{"formula": "isolated Mn⁰–Cd⁰ atom pair", "case": "lowest potential curve found, separated-atom asymptote set to zero", "xc": "scalar-relativistic LDA", "remark": "not checked against measurements", "interatomic potential energy U(r) at r = 2.2 Å [eV]": 0.698, "interatomic potential energy U(r) at r = 2.4 Å [eV]": 0.033, "interatomic potential energy U(r) at r = 2.6 Å [eV]": -0.245, "interatomic potential energy U(r) at r = 2.8 Å [eV]": -0.340, "interatomic potential energy U(r) at r = 3 Å [eV]": -0.348}
{"formula": "amorphous Al2O3 with 7.2 OH per nm²", "case": "reaction [C6H6N]* + Mo(PhEt)2 → [C6H6N]Mo(PhEt)* + PhEt (Mo(PhEt)2 = bis(ethylbenzene)molybdenum) at a full inhibitor layer of aniline (bound by aniline + OH* → C6H6N* + H2O; 4.5 per nm²), 1.11 nm² cell", "xc": "HSE06-D3(BJ)//r2SCAN+rVV10", "remark": "not checked against measurements; one patch of a glass that a learned potential made; the slab has a lower form", "ΔE_rxn (separated reactants → adsorbed products) [eV]": 1.57, "ΔE, separated reactants → separated products [eV]": 2.14}
{"formula": "Mo(110) with 8.0 F per nm² on its terrace", "case": "etch step *MoOF + *F → MoOF2(g) (the Mo is an adatom, and takes F from the terrace), 1.12 nm² cell", "xc": "RPBE//r2SCAN+rVV10", "remark": "not checked against measurements; a lower path may exist; other bonds change too", "activation energy barrier [eV]": 0.75, "Ea,rev (from the adsorbed products) [eV]": 0.43}
{"formula": "amorphous gallium-zinc oxide (1:1 Ga:Zn)", "case": "Zn atom (with a share of the trapped electrons; neighbours O at 1.98, 1.98 and 2.29 Å; nearest metal Zn at 2.51 Å; 2.93 Å from the defect) at interstitial H (charge -1; as a hydroxyl; nearest metals Ga at 2.3 Å, Zn at 2.5 Å, Zn at 2.8 Å, Zn at 2.9 Å and Zn at 3.0 Å)", "xc": "DFT-r2SCAN", "remark": "such values missed their lab check; a learned potential made the glass; metals trap two of the electrons, and in HSE06 such forms are almost never as stable as charge +1; includes a lasting rearrangement of the glass", "⁶⁷Zn quadrupole coupling C_Q (eQV_zz/h) [MHz]": 23.9, "asymmetry ηQ of the quadrupole coupling tensor": 0.56}
{"formula": "amorphous InGaZnO4 with 6.9 OH/nm²", "case": "reaction O-H* + O-Zr(NMe2)3* → (O)2Zr(NMe2)2* + HNMe2 (later ligand exchange; following O-H* + Zr(NMe2)4 → O-Zr(NMe2)3* + HNMe2; the grafted Zr is bonded to one O and one OH of the surface), 1.16 nm² surface cell", "xc": "RPBE//r2SCAN+rVV10", "remark": "r2SCAN+rVV10 missed its lab check on barriers; a lower path may exist; may be largely strain; one patch of a glass that a learned potential made; other bonds change too; the saddle may be that of another motion", "activation energy of the reverse reaction starting from the adsorbed products [eV]": 0.94, "overall barrier height, largest energy difference between any state and a later, higher one, counting desorption [eV]": 0.12}
{"formula": "pristine Cu(111)", "case": "HfCl4 adsorbed on a full inhibitor layer of pyridine (bound by pyridine → C5H4N* + ½ H2; 4.7 per nm²), 1.48 nm² supercell", "xc": "rev-vdW-DF2//r2SCAN+rVV10", "remark": "not checked against measurements", "E_ads of the molecule (negative = bound) [eV]": -0.34}
{"formula": "α-cristobalite SiO2(101) surface with a single-silanol density of 4.9 nm⁻²", "case": "reaction O-MoCl4* + SiH4 → O-MoHCl3* + SiH3Cl (ligand swap with a co-reactant; following O-H* + MoCl5 → O-MoCl4* + HCl; the grafted Mo is bonded to one O of the surface), 1.63 nm² surface cell", "xc": "r2SCAN+rVV10", "q_Bader of the reacting Mo atom at the TS [e]": 2.17, "q_Bader of the reacting Cl atom at the TS [e]": -0.59, "q_Bader of the reacting Si atom at the TS [e]": 2.78, "q_Bader of the reacting H atom at the TS [e]": -0.53}
{"formula": "surface reaction Al(N(CH3)2)2F(ads) → Al(N(CH3)2)F(ads) + N(CH3)2(ads) on CoAl(110) with mixed Al/Co termination", "xc": "rev-vdW-DF2", "remark": "the barrier may be far too high, as the path may not begin at the reactant's lowest pose", "breaking Al-N bond distance at the TS [Å]": 2.22, "ν‡ (magnitude of the imaginary frequency, fixed slab) [1/cm]": 46, "net Bader charge of the adsorbate at the transition state [e]": -0.06, "ZPE correction to Ea,fwd [eV]": -0.03}
{"formula": "SiCl3N(CH3)2* decomposition to SiCl2N(CH3)2* + Cl* on the Si termination of C49-TiSi2(021) in the a < c < b cell setting", "xc": "harmonic transition-state theory on optB88-vdW//rev-vdW-DF2", "remark": "the same calculation in rev-vdW-DF2 missed its lab check on barriers", "log10(k1/s⁻¹), forward step, T = 200 °C": 3.5, "log10(k1/s⁻¹), forward step, T = 300 °C": 4.9, "log10(k1/s⁻¹), forward step, T = 400 °C": 5.9, "log10 of the backward rate constant in site⁻¹ s⁻¹ at 300 °C and unit coverages": -1.9, "log10 of the fraction of gas-phase collisions with the surface that lead to reaction at 300 °C": -6.2}
{"formula": "alpha-gallium oxide", "case": "substitutional Ti impurity at the Ga site (Ti(Ga))", "xc": "DFT-HSE06", "remark": "this method missed its lab check on levels", "emission FWHM at 300 K for hole capture in charge state 0 [eV]": 0.72}
{"formula": "amorphous HfO2 with 6.7 OH/nm²", "case": "reaction [C6H5S]* + HfCl4 → Cl* + [C6H5S]HfCl3 at a full inhibitor layer of benzenethiol (bound by PhSH + OH* → C6H5S* + H2O; 4.2 per nm²), 1.19 nm² supercell", "xc": "HSE06-D3(BJ)//r2SCAN+rVV10", "remark": "not checked against measurements; in the adsorbed product the ligand only bridges to the surface; one patch of a glass that a learned potential made; other bonds change too", "ΔE_rxn (separated reactants → adsorbed products) [eV]": -0.82}
{"formula": "interstitial H at the coincidence interface of NiAl(110) with two sheets of graphene", "case": "1 solute per 1.04 nm², 9:20 surface-cell coincidence, twist 30°, graphene strain 0.8% and -1.2%", "xc": "r2SCAN+rVV10", "remark": "not checked against measurements; an idealized interface, with no sites tried inside the graphene", "free-surface segregation energy (interstitial, bulk NiAl reference, solute on the NiAl fracture face, negative = binding) [eV]": -1.21}
{"formula": "the gas-phase reaction Nb(NtBu)(NEt2)3 → Nb(NtBu)H(NEt2)2 + EtN=CHMe", "xc": "r2SCAN-D4//PBE0-D3(BJ)", "remark": "not checked against measurements", "ΔrH(298 K) [kJ mol⁻¹]": 160.9}
{"formula": "triclinic ordered Hf0.5Zr0.5O2", "sg": "P-1", "case": "substitutional Sb impurity at the Zr site (Sb(Zr)), atomically ordered alloy, growth limit most favourable to defect formation, antimony and zirconium chemical potentials of -0.57 and -7.32 eV, respectively, measured from the elements", "xc": "r2SCAN with HSE06 band edges", "remark": "not checked against measurements", "E_f(q = +1, EF = E_VBM) [eV]": -2.06, "E_f(q = 0, EF = E_VBM) [eV]": 1.29, "E_f(q = -1, EF = E_VBM) [eV]": 4.19, "energy of defect formation with the Fermi level at the gap centre [eV]": 0.63}
{"formula": "pristine W(110)", "case": "reaction [Cl]* + Hf(NMe2)4 → NMe2* + [Cl]Hf(NMe2)3 (Hf(NMe2)4 = tetrakis(dimethylamido)hafnium) at a full inhibitor layer of chlorotrimethylsilane (bound by SiMe3Cl → SiC3H9* + Cl*; 2.0 per nm²), 1.48 nm² periodic slab, gas held at 10 Pa", "xc": "transition-state theory on rev-vdW-DF2//r2SCAN+rVV10", "remark": "not checked against measurements; from a constrained structure, not a true saddle; with estimated vibrations", "log10(net TOF / s⁻¹) at 150 °C, without competing reactions": -13.2, "log10(net TOF / s⁻¹) at 250 °C, without competing reactions": -12.0, "log10(net TOF / s⁻¹) at 350 °C, without competing reactions": -11.1}
{"formula": "amorphous In-Ga-Zn oxide (In:Ga:Zn = 4:2:3)", "case": "O atom (bonded to 2 In, 1 Ga and 1 Zn; 3.73 Å from the defect) at an O vacancy holding two H (charge 0; as two H on metals; the missing O was bonded to 3 In; nearest metals In at 2.0 Å, In at 2.2 Å, In at 2.3 Å, Ga at 3.0 Å and Zn at 3.1 Å)", "xc": "DFT-r2SCAN", "remark": "such values missed their lab check; a learned potential made the glass", "C_Q (e²qQ/h) of ¹⁷O [MHz]": -2.82, "asymmetry ηQ of the quadrupole coupling tensor": 0.85}
{"formula": "first intermediate in the aqueous cleavage of the Ge-Si bond of GeH3-SiH3 (a cluster model of SiGe) by F⁻", "case": "3 further explicit waters, etchant at 1 mol/L, direct path with no adduct; at this point: with the bond broken and a new group on the center", "xc": "B3LYP-D4/C-PCM", "Ge–Si_LG distance (LG: leaving group) [Å]": 3.550, "germanium–fluorine distance in the new bond [Å]": 1.855, "angle between the newly formed bond and the leaving-group bond [degrees]": 163}
{"formula": "bare TiN(100)", "case": "C atom (bonded to 3 H and C; one of 2 alike) of intact adsorbed AlMe2(OiPr), coverage 0.86 per nm²", "xc": "r2SCAN ΔSCF on r2SCAN+rVV10 geometries", "remark": "not checked against measurements", "initial-state part of the C 1s shift (relative to C bonded to 3 H and C in gaseous AlMe2(OiPr), after adding the adsorbate-free surface's work function) [eV]": 0.35}
{"formula": "gaseous InCl2(dmae)", "case": "name: dichloro(2-dimethylaminoethoxo)indium", "xc": "ωB97X-D3(BJ)", "smallest chlorine–indium–oxygen angle [degrees]": 118, "widest Cl–In–O angle [degrees]": 120, "N–In–O valence angle [degrees]": 84}
{"formula": "gaseous MoO2Cl(OiPr)", "case": "name: chloro(isopropoxo)dioxomolybdenum", "xc": "binary-encounter-Bethe (BEB) theory on Hartree-Fock orbitals with an ωB97M-V threshold", "remark": "not checked against measurements; Hartree-Fock's electronic state may differ from DFT's", "maximum total EI cross section [Å²]": 17.3, "electron ionization (EI) cross-section peak energy [eV]": 88}
{"formula": "cyclo[CH2CH2CH2CHCH] adsorbed on Si-terminated MnP-type RhSi(011) (axes b < a < c)", "xc": "RPBE//rev-vdW-DF2", "remark": "the same calculation in rev-vdW-DF2 missed its lab check", "adsorption energy E_ads (negative = bound) [eV]": -0.11, "formation energy relative to CH4(g) and H2(g) [eV]": 5.26}
{"formula": "Ti on Mo's site in free-standing monolayer 2H-MoTe2", "xc": "rev-vdW-DF2", "remark": "such values missed their lab check", "E(1+/0) - E_VBM [eV]": -0.19, "E_CBM - E(1+/0) [eV]": 1.29, "(+1/0) charge transition level relative to the vacuum level [eV]": -5.27, "E(0/1-) - E_VBM [eV]": 0.41, "E_CBM - E(0/1-) [eV]": 0.70, "(0/-1) charge transition level relative to the vacuum level [eV]": -4.67}
{"formula": "(2×2)-O/Ru(0001) (0.25 ML, hcp hollow)", "case": "surface Ru atom (bonded to H and 9 Ru; 1.2 Å below the adsorbate-free surface's top heavy atom) beside reacted HI (split into I (on Ru) and H (on Ru)), surface coverage 0.99 nm⁻²", "xc": "r2SCAN on r2SCAN+rVV10 geometries", "remark": "other products may be lower", "ground-state Bader charge of Ru [e]": 0.06, "Bader charge on Ru in the core-hole state, including the charge of the hole [e]": -0.24}
{"formula": "a-InGaZnO (In:Ga:Zn = 1:3:6)", "case": "O atom (bonded to 1 Ga and 3 Zn; 3.07 Å from the defect) at an O vacancy (charge +2; the missing O was bonded to 4 Zn; nearest metals Zn at 2.2 Å, Zn at 2.3 Å, Zn at 2.5 Å, Zn at 2.6 Å and Zn at 2.7 Å)", "xc": "DFT-r2SCAN", "remark": "not checked against measurements; a learned potential made the glass; without the cell's charged background, about 0.2 eV higher per unit of positive charge; with the core hole its sign may differ", "initial-state O 1s core-level binding energy shift relative to the O average in the defect-free film [eV]": 0.39, "O 1s BE shift (initial state only, same atom, defective minus pristine) [eV]": 0.19}
{"formula": "gas-phase dissociative electron attachment e⁻ + InBr3(NCMe) → InBr2(NCMe) + Br⁻", "case": "NCMe: acetonitrile", "xc": "ωB97M-V//ωB97X-D3(BJ)", "remark": "not checked against measurements", "thermodynamic energy threshold E_thr at 0 K [eV]": 0.14}
{"formula": "gas-phase dissociative ionization e⁻ + TiCp(OMe) → Ti(OMe) + Cp⁺ + 2 e⁻", "xc": "ωB97M-V//ωB97X-D3(BJ)", "remark": "not checked against measurements; a ground state's spin is unsure", "thermodynamic energy threshold E_thr at 0 K [eV]": 12.89}
{"formula": "HfI4 + SiH4 → Hf(SiH3)I3 + HI (silylation, gas phase)", "xc": "CCSD(T)//ωB97X-D3(BJ)", "remark": "not checked against measurements; its basis overbinds saddles with such heavy atoms, so the barrier is probably too low", "enthalpic barrier at 298 K from infinitely separated reactants along the singlet reaction path [kJ mol⁻¹]": 198.5}
{"formula": "gas-phase ligand exchange Ru(CH3)Cp(CO)2 + BH3 → RuHCp(CO)2 + BH2CH3", "xc": "PW6B95-D3(BJ)//ωB97X-D3(BJ)", "remark": "not checked against measurements", "enthalpic barrier at 298 K from infinitely separated reactants along the singlet reaction path [kJ mol⁻¹]": 68.0}
{"formula": "dissociative attachment process e + HfF3Cl → F + HfF2Cl⁻ in the gas phase", "xc": "PBE0-D3(BJ)//ωB97X-D3(BJ)", "remark": "not checked against measurements", "thermodynamic energy threshold E_thr at 0 K [eV]": 5.58}
{"formula": "Mo(110)/Ta2ON/Mo(110) heterostructure with bcc Mo and a melt-and-quench Ta2ON layer of about 10 Å", "case": "mean of 3 small samples, listed from the bottom up, close-packed rows parallel", "xc": "DFT-r2SCAN", "remark": "this method missed its lab check; a learned potential made the glass; the film is partly ordered", "lowest unrelaxed work of separation among the cuts [J m⁻²]": 4.18, "work of separation after relaxation at the weakest rigid cleavage plane [J m⁻²]": 2.11}
{"formula": "a-InGaZnO (In:Ga:Zn = 1:1:2)", "case": "Zn atom (bonded to 4 O; 3.87 Å from the defect) at an O vacancy (charge +2; the missing O was bonded to 1 In and 3 Zn; nearest metals Zn at 2.0 Å, Zn at 2.0 Å, Zn at 2.3 Å, In at 2.4 Å and In at 3.3 Å)", "xc": "DFT-r2SCAN", "remark": "not checked against measurements; a learned potential made the glass; includes a lasting rearrangement of the glass; without the cell's charged background, about 0.2 eV higher per unit of positive charge; with the core hole its sign may differ", "initial-state Zn 1s core-level binding energy shift relative to the Zn average in the defect-free film [eV]": -0.23, "Zn 1s BE shift (initial state only, same atom, defective minus pristine) [eV]": -0.05}
{"formula": "metal-insulator-metal stack (amorphous HfO2, TiN(001) electrodes)", "case": "Ti atom (bonded to 5 N at 2.03 to 2.14 Å; 2.1 Å from the defect's centre; in the electrode's outer plane) at an O vacancy (2.0 Å into the amorphous HfO2 from the electrode's outer plane) in a stack", "xc": "LAK ΔSCF on r2SCAN geometries", "remark": "atoms' shifts narrowly missed their lab check; one small model of the interface; the stack has a lower, rebuilt form", "defect-induced shift in the Ti 2p binding energy of the same atom [eV]": -0.46}